mBEEF gives CoNi3Cu2 [P3m1] (+1.2% uniaxial strain parallel to [11-20]) an average DOS within approximately ±0.2 eV of the Fermi level of 0.829 states/eV per atom, a degree of spin polarisation around EF of -64.35 % and a largest single-site spin moment (m_max) of 1.894 μ_B.
DFT-PBEsol predicts that Sr2Fe4GeP3 [Amm2] has an average DOS within approximately ±0.2 eV of the Fermi level of 0.508 states/eV per atom.
DFT (LDA) predicts that C40 TiSi2 (biaxially strained by +2% in the (10-10) plane, cell otherwise fixed) has an average DOS within approximately ±0.2 eV of the Fermi level of 0.413 states/eV per atom, a strain energy of 13.93 meV atom⁻¹ and an avg. in-plane stress (+ = tension) of 7.970 GPa.
DFT-HSE06 gives Gd2MnIr4As3 [P-4m2] an average DOS within approximately ±0.2 eV of the Fermi level of 0.271 states/eV per atom, a degree of spin polarisation around EF of -13.05 % and a largest single-site spin moment (m_max) of 6.916 μ_B.
DFT (LDA) gives AuGaSSe [P3m1] an average DOS within approximately ±0.2 eV of the Fermi level of 0.712 states/eV per atom and an average band velocity magnitude at EF of 3.939 10⁵ m/s.
DFT-r2SCAN predicts that Rb2TiF5 [P4/mmm] has an average DOS within approximately ±0.2 eV of the Fermi level of 0.281 states/eV per atom, a degree of spin polarisation around EF of 100 % and a largest single-site spin moment (m_max) of 0.903 μ_B.
DFT (LDA) predicts that TiZr2C2 [Immm] has an average DOS within approximately ±0.2 eV of the Fermi level of 0.529 states/eV per atom.
DFT (LDA) predicts that IrCuS4 [Cmmm] has an average DOS within approximately ±0.2 eV of the Fermi level of 0.828 states/eV per atom.